Calculated properties

compound  symmetry  case  measured  method  remark  result
HfTa₂MoC₄  R3m  -  -  LAK  -  atomic volume 11.4 A^3/atom
ordered Cd₀.₅Zn₀.₅SnO₃  R3  biaxial ε_∥ = +0.75%, (101̄0) plane  -  PBE0@PBE  -  calculated bandgap 3.77 eV
Zn₆WTeN₈  Pm  ε_[001] = +1.2%, uniaxial  -  HSE06@PBE  -  calculated direct gap E_g,dir 2.649 eV
Zr₂GeO₆  Immm  -  -  DFT-PBEsol  -  average electron effective mass 0.51 m_0
ferroelectric LiNbO3  R3c  -  -  DFT-PBE  -  hole effective mass (harmonic mean over directions) 2.027 m_0
3C-SiC  F-43m  +2% biaxial strain in the (111) plane, other dimensions held  unstrained SiC (3C, F-43m): static permittivity = 9.75  DFT-PBE  -  static dielectric constant κ 10.6
Nb₂CN  R3̄m  -  -  LDA (VWN)  -  DOS within ~0.4 eV of E_F 0.327 states/eV per atom
MoS₂  -  atomically thin sheet, uniaxially strained in-plane by +1.6%, normal to a shortest lattice vector  -  HSE06@PBE  -  calculated direct gap E_g,dir 2.304 eV
InCuO  Cmme  -  -  DFT-PBE  -  DOS within ~0.4 eV of E_F 0.142 states/eV per atom
NaGdO₂  I4₁/amd  biaxial ε_∥ = +3%, (001) plane  -  LDA+U  -  maximum site-projected spin moment 6.862 Bohr magnetons
ordered CuGaS₀.₅Se₁.₅  C2  -  -  PET-OMat-S (machine-learned potential)  -  shear modulus (VRH average) 29.29 GPa; VRH Young's modulus 76.13 GPa
NaLiO  F4̄3m  -  -  r²SCAN+D3(BJ)  doubtful: it includes the strain energy of another functional's geometry  ΔH_f -1.56 eV atom⁻¹
CuO  P6₃/mmc  at a pressure of 3 GPa  -  DFT-PBE  doubtful  DOS within ~0.4 eV of E_F 0.940 states/eV per atom
TiTaSiGe  Pmmm  biaxial ε_∥ = -4.5%, (001) plane  -  PET-OMat-S (machine-learned potential)  -  atomic volume 15.4 A^3/atom
MgI₂  -  atomically thin sheet, ΔL/L_0 = +1.6% along the in-plane direction orthogonal to a shortest lattice vector, other dimensions clamped  -  vdW-DF-cx  -  strain-induced change in total energy 1.353 meV/atom; in-plane uniaxial stress (+ tensile, − compressive) 0.513 N/m
Eu₂SrWO₆  I4/m  -  -  PBE+U  -  atomic volume 15.3 A^3/atom